First-principles data

BeZn<sub>2</sub>Se<sub>2</sub>Te (P3m1, trigonal), (11-20) facet, 4.0 Å film by HSE06 → mean distance to the nearest neighbour 2.300 Å, distance between the film's outermost nuclei 2.368 Å, shortest distance between two atoms 2.148 Å
CrSbSe3 (Pnma), Sn substituting for Sb, 1 in 8 by PBEsol → net spin moment of the cell 23 μB, largest spin moment on one atom 2.848 μB
Sr<sub>2</sub>PtNiO<sub>6</sub> (R-3, rhombohedral) by r²SCAN → lattice constant a 5.563 Å, lattice constant c 13.07 Å
InGa4As2Sb3 (F222), Ge substituting for Ga (site 2 of 2), 1 in 12 by r²SCAN → substitution energy 1.25 eV
Ba2AgIn7 (C222), Sn substituting for In (site 1 of 5), 1 in 21 by PBEsol → density of states within about 0.4 eV of the Fermi level 0.364 states/eV per atom
ordered Mg<sub>0.5</sub>Cd<sub>0.5</sub>Te (Pmm2, orthorhombic), point defect Bi<sub>Te</sub> (site 6 of 6), 16.7% Bi by PBEsol (remark: doubtful) → net spin moment of the cell 0.318 μB, largest spin moment on one atom 0.116 μB
ScAl<sub>2</sub>Si (P4/mmm, tetragonal), point defect Sn<sub>Al</sub>, 1 in 16 by HSE06 → density of states within about 0.4 eV of the Fermi level 0.330 states/eV per atom
tetragonal copper cadmium germanium selenide, point defect P<sub>Se</sub>, 1 in 16 by r²SCAN → calculated widest gap near the Fermi level 0.216 eV, calculated gap between filled and empty levels 0.000 eV [experimental value: undoped Cu2CdGeSe4 (α, stannite type, I-42m): band gap = 1.2 eV]
RhAl<sub>8</sub> (I4/mmm, tetragonal), (110) facet, 11.9 Å film by SevenNet-l3i5 (machine-learned potential) → surface energy 0.68 J/m²
Ir<sub>2</sub>Rh (P-3m1, trigonal), (0001) facet, 13.2 Å film by LDA → density of states within about 0.2 eV of the Fermi level 1.275 states/eV per atom
Ti<sub>6</sub>In<sub>2</sub>O (P-3m1, trigonal), (10-10) facet, 5.1 Å film by PBEsol → surface energy 1.80 J/m²
ordered Y<sub>3</sub>Sc<sub>0.5</sub>Al<sub>0.5</sub>N<sub>4</sub> (P2/m, monoclinic), point defect Vac<sub>N</sub><sup>×</sup> (site 4 of 4), 32-atom cell by r²SCAN → calculated widest gap near the Fermi level 0.608 eV, calculated gap between filled and empty levels 0.000 eV